{"compound": "addition reaction WOF₄ + Si₂H₆ → W(SiH₃O)(SiH₃)F₄ in the gas phase", "method": "ωB97M-V//ωB97X-D3(BJ)", "remark": "not checked against measurements", "enthalpy change of the reaction at 298 K [kJ mol⁻¹]": -0.9, "reaction Gibbs free energy (T = 100 °C, p = 1 bar) [kJ mol⁻¹]": 51.2, "reaction Gibbs free energy (T = 200 °C, p = 1 bar) [kJ mol⁻¹]": 66.4, "reaction Gibbs free energy (T = 300 °C, p = 1 bar) [kJ mol⁻¹]": 81.5, "reaction Gibbs free energy (T = 400 °C, p = 1 bar) [kJ mol⁻¹]": 96.7}
{"compound": "gas-phase reaction Nb(NH₂)₃F₂ + NH₃ → Nb(NH₂)₄F + HF", "method": "CCSD(T)//ωB97X-D3(BJ)", "remark": "the same calculation in ωB97M-V missed its lab check on transition metals' reaction enthalpies", "enthalpy change of the reaction at 298 K [kJ mol⁻¹]": 90.9}
{"compound": "bimolecular gas-phase O-transfer step from IrCl(CO)₂ + N₂O to IrOCl(CO)₂ + N₂", "method": "PBE0-D3(BJ)//ωB97X-D3(BJ)", "remark": "the same calculation in ωB97M-V missed its lab check on transition metals' reaction enthalpies; a ground state's spin is unsure; strong spin-orbit coupling is left out", "enthalpy change of the reaction at 298 K [kJ mol⁻¹]": -38.0}
{"compound": "gas-phase reaction NbF₅ + PH₃ → Nb(PH₂)F₄ + HF", "method": "CCSD(T)//ωB97X-D3(BJ)", "remark": "the same calculation in ωB97M-V missed its lab check on transition metals' reaction enthalpies", "enthalpy change of the reaction at 298 K [kJ mol⁻¹]": 113.6}
{"compound": "gas-phase ligand exchange Ir(acac)(cod) + SiH3N(CH3)2 → Ir(N(CH3)2)(cod) + SiH3OC(CH3)(CHC(CH3)(O))", "system": "acac: acetylacetonate, cod: 1,5-cyclooctadiene", "method": "PW6B95-D3(BJ)//ωB97X-D3(BJ)", "remark": "not checked against measurements", "enthalpy change of the reaction at 298 K [kJ mol⁻¹]": 162.9}
{"compound": "gas-phase ligand-exchange reaction CrO₂Cl₂ + AlH(CH₃)₂ → CrH(O)₂Cl + Al(CH₃)₂Cl", "method": "r2SCAN-D4//ωB97X-D3(BJ)", "remark": "not checked against measurements; a species has a lower, rearranged form", "enthalpy change of the reaction at 298 K [kJ mol⁻¹]": -66.4}
{"compound": "gas-phase ligand-exchange reaction HfH₃Cl + AlH₃ → HfH₄ + AlH₂Cl", "method": "r2SCAN-D4//ωB97X-D3(BJ)", "remark": "not checked against measurements", "enthalpy change of the reaction at 298 K [kJ mol⁻¹]": 62.8}
{"compound": "gas-phase ligand-exchange reaction InH(CH₃)₂ + SiH₄ → InH₂(CH₃) + SiH₃CH₃", "method": "CCSD(T)//ωB97X-D3(BJ)", "remark": "not checked against measurements", "enthalpy change of the reaction at 298 K [kJ mol⁻¹]": -14.1}
{"compound": "gas-phase protolysis Pt(CH3)2(cod) + (CH3)3CNH2 → Pt((CH3)3CNH)(CH3)(cod) + CH4", "system": "cod: 1,5-cyclooctadiene", "method": "r2SCAN-D4//ωB97X-D3(BJ)", "remark": "the same calculation in ωB97M-V missed its lab check on transition metals' reaction enthalpies", "enthalpy change of the reaction at 298 K [kJ mol⁻¹]": -9.0}
{"compound": "gas-phase insertion reaction of SiHCl with HfI₄ giving Hf(SiHClI)I₃", "method": "PW6B95-D3(BJ)//ωB97X-D3(BJ)", "remark": "the same calculation in ωB97M-V missed its lab check on transition metals' reaction enthalpies; the bond is only partly broken in the product", "enthalpy change of the reaction at 298 K [kJ mol⁻¹]": -115.7}
{"compound": "gas-phase reaction Sc(NH₂)₂Br + NH₃ → Sc(NH₂)₃ + HBr", "method": "PW6B95-D3(BJ)//ωB97X-D3(BJ)", "remark": "the same calculation in ωB97M-V missed its lab check on transition metals' reaction enthalpies", "enthalpy change of the reaction at 298 K [kJ mol⁻¹]": 128.0}
{"compound": "gas-phase insertion reaction of SiCl₂ with VOCl₃ giving VO(SiCl₃)Cl₂", "method": "r2SCAN-D4//ωB97X-D3(BJ)", "remark": "the same calculation in ωB97M-V missed its lab check on transition metals' reaction enthalpies; a species has a lower, rearranged form", "enthalpy change of the reaction at 298 K [kJ mol⁻¹]": -120.9}